DFT results

BLYP run on Ta3WAs4 (space group P-1) (remark: doubtful: it includes the strain energy of another functional's geometry) finished: energy relative to the ordered Cc structure = 4.045 meV atom⁻¹
DFT (r2SCAN) run on CuInSSe (space group Cc), ordered, space group P1, 67% unlike pairs finished: energy relative to the ordered Cc structure = -0.008 meV atom⁻¹
DFT (r2SCAN) run on Cu2SiSe3 (space group Cm), Imm2 order finished: energy relative to the ordered Cc structure = 8.223 meV atom⁻¹
DFT-LDA run on As3SnZn2 (space group Cm), Imm2 configuration (remark: doubtful: it includes the strain energy of another functional's geometry) finished: energy relative to the ordered Cc structure = 0.812 meV atom⁻¹
vdW-DF-C09 run on copper germanium sulfide (Cu2GeS3) (space group Cm), Imm2 configuration (remark: doubtful: it includes the strain energy of another functional's geometry) finished: energy relative to the ordered Cc structure = -0.169 meV atom⁻¹
hybrid DFT (HSE06) run on HgTe3Zn2 (space group Cm), Cm configuration finished: energy relative to the ordered Cc structure = 6.098 meV atom⁻¹
hybrid DFT (HSE06) run on Mg3S2Se (space group Cm) finished: energy relative to the ordered Cc structure = 2.563 meV atom⁻¹
WC run on MgHg2S3 (space group Cm), Imm2 order (remark: doubtful: it includes the strain energy of another functional's geometry) finished: energy relative to the ordered Cc structure = -0.231 meV atom⁻¹
WC run on InAl2As3 (space group Cm), Cm order (remark: doubtful: it includes the strain energy of another functional's geometry) finished: energy relative to the ordered Cc structure = 9.331 meV atom⁻¹
hybrid DFT (HSE06) run on Cu2S3Si (space group Cm) (remark: doubtful: it includes the strain energy of another functional's geometry) finished: energy relative to the ordered Cc structure = 147.1 meV atom⁻¹
BEEF-vdW run on Cu2SiTe3 (space group Cm), Cm order (remark: doubtful: it includes the strain energy of another functional's geometry) finished: energy relative to the ordered Cc structure = 64.87 meV atom⁻¹
rSCAN run on AlGaSSe2 (space group Cm), ordered, space group Cm, 57% unlike pairs (remark: doubtful: it includes the strain energy of another functional's geometry) finished: energy relative to the ordered Cc structure = -1.004 meV atom⁻¹
hybrid DFT (HSE06) run on Hg3SeTe2 (space group Cm), Cm configuration (remark: doubtful: it includes the strain energy of another functional's geometry) finished: energy relative to the ordered Cc structure = 1.852 meV atom⁻¹
r²SCAN+D3(BJ) run on AuSb3Sn2 (space group Cm), Cm configuration (remark: doubtful: it includes the strain energy of another functional's geometry) finished: energy relative to the ordered Cc structure = 17.11 meV atom⁻¹